Calculated properties

HSE06 gives Cu8Ti15GeO40 (P1) a computed electronic band gap of 3.49 eV.

r2SCAN gives Ti2TaSn (Fm-3m) a maximum local moment m_max of 0.64 μ_B, a volume magnetization μ0M of 0.00 T, a magnitude of the spin polarization at the Fermi level of 0.00 % and a magnetic energy difference ΔE = E_other − EFM (lowest-energy other order) of -7 meV per magnetic atom.

HSE06 predicts that BaSr2(PO4)2 (R-3m) has a computed electronic band gap of 7.33 eV.

PBEsol gives Sc3MgAl (Cmcm) a weighted surface energy of the Wulff shape of 1.351 J/m², a percentage area of the main crystallographic form in the equilibrium habit of 31 %, a flatness of the equilibrium crystal shape of 1.01, an elongation of the Wulff shape of 1.03, a particle sphericity from the Wulff construction of 0.95 and an E_f of a 5 nm nanoparticle of 0.014 eV per atom.

r2SCAN+U (on a learned potential's structures, which DFT didn't relax again where its forces were small, with any size correction from that potential's own relaxations) predicts that delafossite CuFeO2 (R-3m) (remark: here with no correction for the supercell's size) has a diffusion barrier of oxygen vacancies along the easiest route of 0.70 eV.

r2SCAN predicts that PtAs (P-3m1) has a volume of 19.4 Å³ per atom.

the study of doping limits (r2SCAN+rVV10, against HSE06's band edges) predicts that Cu2Cd3P10 (R3m) has a depth of the n-type pinning level below the bottom of the conduction band of 0.40 eV, a p-type doping limit above the VBM of 0.80 eV and a minimum of the electron and hole doping limits of 0.40 eV.

HSE06 predicts that MgF2 (magnesium fluoride) (Pa-3) has a computed electronic band gap of 9.47 eV. Measurements on MgF2 (P42/mnm) find a band gap of 12.2 eV.